Simulation summary

Q: What does PBEsol give for intermetallic MnCoPd2Ni8 (space group I4mm)?
A: The electronic DOS in a window of about ±0.4 eV centered on the Fermi energy is 1.388 states/eV per atom, the spin polarization ratio near the Fermi energy is -44.45 % and the maximum atom-resolved spin moment is 3.201 μ_B.

Q: What does BEEF-vdW give for the vanadium sulfide VS3 (space group P-1)?
A: The electronic DOS in a window of about ±0.4 eV centered on the Fermi energy is 0.286 states/eV per atom and the maximum atom-resolved spin moment is 1.011 μ_B.

Task: estimate the PBEsol result for Ni3PdPt4Pb4 (space group I4mm) (-3% biaxial strain in the (100) plane).
Answer: electronic DOS in a window of about ±0.4 eV centered on the Fermi energy 0.699 states/eV per atom, energy difference ΔE with respect to the unstrained lattice 12.46 meV/atom and mean in-plane stress (negative in compression) -4.385 GPa

Task: estimate the PBEsol result for intermetallic YFeCd5 (space group P4/mmm) (-0.8% biaxial strain in the (110) plane) (remark: not the ground state).
Answer: electronic DOS in a window of about ±0.4 eV centered on the Fermi energy 0.836 states/eV per atom, maximum atom-resolved spin moment 2.536 μ_B, energy difference ΔE with respect to the unstrained lattice 0.810 meV/atom and mean in-plane stress (negative in compression) -0.823 GPa

Q: What does r²SCAN+rVV10 give for the tantalum tin platinum sulfide TaSn2PtS8 (space group P2/m) (-0.5% biaxial strain in the (001) plane) (remark: doubtful: the average over energy may be far from the value at the Fermi level itself, and can even change the other way)?
A: The electronic DOS in a window of about ±0.4 eV centered on the Fermi energy is 0.231 states/eV per atom.

Q: What does HSE06 give for Zr4Ti4Ag3Hg (space group I4mm)?
A: The electronic DOS in a window of about ±0.4 eV centered on the Fermi energy is 0.480 states/eV per atom.

Q: What does AM05 give for the rubidium lithium nickel fluoride Rb2LiNiF6 (space group Fm-3m) (no spin)?
A: The electronic DOS in a window of about ±0.4 eV centered on the Fermi energy is 0.514 states/eV per atom.

Task: estimate the LDA result for the hafnium tin platinum sulfide HfSnPt2S8 (space group P2/m) (on the lattice of TiSnPt2S8) (remark: doubtful: it relaxed to a cell whose proportions differ from the given one's by over 8%).
Answer: electronic DOS in a window of about ±0.4 eV centered on the Fermi energy 0.168 states/eV per atom

Q: What does SCAN+rVV10 give for intermetallic YLu5Ru4Ni2 (space group I4/mmm) (at 4.5 GPa)?
A: The electronic DOS in a window of about ±0.4 eV centered on the Fermi energy is 0.462 states/eV per atom.

Task: estimate the HISS result for intermetallic Ti4CoCu8Al3 (space group P4/mmm) (-1.6% biaxial strain in the (001) plane) (remark: doubtful: the cells may be in different spin or electronic states, so their differences needn't come from the stated change).
Answer: electronic DOS in a window of about ±0.4 eV centered on the Fermi energy 0.358 states/eV per atom, spin polarization ratio near the Fermi energy 5.22 % and maximum atom-resolved spin moment 2.331 μ_B

Task: estimate the PBEsol result for the lanthanum zinc hafnium arsenide LaZnHfAs3 (space group P21/m) (+2.4% uniaxial strain along [001], other dimensions held).
Answer: electronic DOS in a window of about ±0.4 eV centered on the Fermi energy 0.147 states/eV per atom, energy difference ΔE with respect to the unstrained lattice 4.618 meV/atom and uniaxial stress (tension positive) 2.784 GPa

Task: estimate the HSE06 result for La6PAs5 (space group C2/m) (+4.5% shear strain between [001] and [010]).
Answer: electronic DOS in a window of about ±0.4 eV centered on the Fermi energy 0.059 states/eV per atom